Computed values

We ran WC on trigonal ordered Sn0.125Si0.375Ge0.5 [P3m1, trigonal] (under 1.5 GPa pressure) and found that its density of states within about 0.2 eV of the Fermi level is 0.108 states/eV per atom.
We ran SCAN+rVV10 on AlB2-type ZrB2 [P6/mmm] (-0.8% uniaxial strain along [1-100]) and found that its density of states within about 0.2 eV of the Fermi level is 0.096 states/eV per atom, its energy relative to the unstrained cell is 1.127 meV/atom and its uniaxial stress, positive in tension is -4.510 GPa.
When Rh2AgGa3 [P4/mmm] is calculated with DFT (r2SCAN), the density of states within about 0.2 eV of the Fermi level is 0.362 states/eV per atom, the Drude plasma energy (mean over directions) is 4.280 eV, the Drude plasma energy (in the basal plane) is 4.029 eV, the Drude plasma energy (along c) is 4.743 eV, the resistivity times mean free path, ρλ (mean over directions) is 16.56 10⁻¹⁶ Ω m² and the resistivity times mean free path, ρλ (in the basal plane) is 18.23 10⁻¹⁶ Ω m².
We ran DFT-PBEsol on tetragonal Hf3FeAl4 [P4/mmm, tetragonal] and found that its density of states within about 0.2 eV of the Fermi level is 0.713 states/eV per atom.
When V3IrPt2 [C2/m] is calculated with rVV10, the density of states within about 0.2 eV of the Fermi level is 0.757 states/eV per atom.
When tetragonal YFe2Ga2C [P4/mmm, tetragonal] is calculated with WC, the density of states within about 0.2 eV of the Fermi level is 0.618 states/eV per atom.
When TiAl3-type Pd3In [I4/mmm, tetragonal] (under 5 GPa pressure) is calculated with hybrid DFT (HSE06), the density of states within about 0.2 eV of the Fermi level is 0.269 states/eV per atom and the mean Fermi velocity is 9.477 10⁵ m/s.
We ran r²SCAN+rVV10 on CaRhNiGa2 [I-4m2] and found that its density of states within about 0.2 eV of the Fermi level is 0.405 states/eV per atom.
When orthorhombic La2PtSn3 [Imm2, orthorhombic] is calculated with DFT (r2SCAN), the density of states within about 0.2 eV of the Fermi level is 0.489 states/eV per atom.
We ran hybrid DFT (HSE06) on Ti2IrSi2 [P4/mbm] and found that its density of states within about 0.2 eV of the Fermi level is 0.320 states/eV per atom.
When δ-Pd2Al3 [P-3m1, trigonal] (-1% (11-20) biaxial strain) is calculated with WC, the density of states within about 0.2 eV of the Fermi level is 0.235 states/eV per atom.
When η-AuSn4 [Ccce, orthorhombic] is calculated with DFT (r2SCAN), the density of states within about 0.2 eV of the Fermi level is 0.404 states/eV per atom.
We ran r²SCAN+D3(BJ)+SOC on Ru2Cu [R32] and found that its density of states within about 0.2 eV of the Fermi level is 1.220 states/eV per atom.
When Cd5Se4Te [I4/mmm] is calculated with DFT (LDA), the density of states within about 0.2 eV of the Fermi level is 0.329 states/eV per atom.
When HfTiGe [I4/mmm] is calculated with DFT (LDA), the density of states within about 0.2 eV of the Fermi level is 0.909 states/eV per atom.
When tetragonal SrMg2InZn [I4mm, tetragonal] (at the lattice parameters of SrMg2InSn) is calculated with DFT (LDA), the density of states within about 0.2 eV of the Fermi level is 0.640 states/eV per atom.
We ran r²SCAN+SOC on orthorhombic WRu2Cu [Cmcm, orthorhombic] and found that its density of states within about 0.2 eV of the Fermi level is 0.701 states/eV per atom.
When TaNb3C2N2 [P3m1] is calculated with WC, the density of states within about 0.2 eV of the Fermi level is 0.515 states/eV per atom.
We ran DFT-PBEsol on hexagonal niobium monoselenide (NbSe) [P-6m2, hexagonal] and found that its density of states within about 0.2 eV of the Fermi level is 0.669 states/eV per atom and its mean Fermi velocity is 5.156 10⁵ m/s.
When LaPtAl3 [I4mm] (on the lattice of SrPtAl3) is calculated with DFT (r2SCAN), the density of states within about 0.2 eV of the Fermi level is 0.485 states/eV per atom, the Drude plasma energy (mean over directions) is 4.420 eV, the Drude plasma energy (in the basal plane) is 4.609 eV, the Drude plasma energy (along c) is 4.016 eV, the resistivity times mean free path, ρλ (mean over directions) is 14.97 10⁻¹⁶ Ω m² and the resistivity times mean free path, ρλ (in the basal plane) is 14.10 10⁻¹⁶ Ω m².
We ran r²SCAN+SOC on Zr2TiC [P-6m2] and found that its density of states within about 0.2 eV of the Fermi level is 0.577 states/eV per atom.
We ran DFT (LDA) on orthorhombic Pd3Cu5 [Cmmm, orthorhombic] (+2.4% [001] uniaxial strain, lateral dimensions fixed) and found that its density of states within about 0.2 eV of the Fermi level is 0.414 states/eV per atom.
We ran TM on orthorhombic NiAg5 [Cmmm, orthorhombic] and found that its density of states within about 0.2 eV of the Fermi level is 0.392 states/eV per atom.
When trigonal MgYAu2Ga2 [P-3m1, trigonal] is calculated with vdW-DF3-opt2, the density of states within about 0.2 eV of the Fermi level is 0.455 states/eV per atom.